{"formula": "TlMn3O6", "sg": "C2/m", "xc": "r²SCAN+U", "calculated band gap [eV]": 0.76}